Calculated properties

the reaction (CH3)3CNH2* → CH3C(CH2)(CH3)NH2* + H* on Ru(0001) precovered with 7.9 CO per nm², 1.02 nm² cell by harmonic transition-state theory on RPBE//rev-vdW-DF2 (remark: any barrier to entering the layer is left out; may be too fast, as any rise to the separated fragments isn't counted) => base-10 logarithm of the reaction probability per incident gas molecule at 300 °C, if not blocked by the layer -17.5
transfer of one hydrogen atom from CH3CH(CH3)OH* to the surface, leaving CH3CH(CH2)OH*, on Rh(111) initially covered with 1.9 Cp rings/nm², A = 1.57 nm² by harmonic transition-state theory on r2SCAN+rVV10//rev-vdW-DF2 (remark: the same calculation in rev-vdW-DF2 missed its lab check on clean surfaces' barriers; any barrier to entering the layer is left out; the slab's lower magnetic state isn't used; may be too fast, as any rise to the separated fragments isn't counted) => base-10 logarithm of the reaction probability per incident gas molecule at 300 °C, if not blocked by the layer -1.4
the reaction (CH3)3CNH2* → (CH3)3CNH* + H* on Mo(110) precovered with 5.3 Br per nm², 1.12 nm² cell by harmonic transition-state theory on rev-vdW-DF2 (remark: this method missed its lab check on clean surfaces' barriers; the layer rearranges into a higher form than its reference, and a lower one may exist; any barrier to entering the layer is left out; may be too fast, as any rise to the separated fragments isn't counted) => base-10 logarithm of the reaction probability per incident gas molecule at 300 °C, if not blocked by the layer -4.3
transfer of one hydrogen atom from CH3CH(CH3)OH* to the surface, leaving CH3C(CH3)OH*, on Ir(111) initially covered with 1.9 Cp rings/nm², A = 1.61 nm² by harmonic transition-state theory on optB88-vdW//rev-vdW-DF2 (remark: the same calculation in rev-vdW-DF2 missed its lab check on clean surfaces' barriers; the layer has a lower arrangement that the search missed; any barrier to entering the layer is left out; may be too fast, as any rise to the separated fragments isn't counted) => base-10 logarithm of the reaction probability per incident gas molecule at 300 °C, if not blocked by the layer -3.8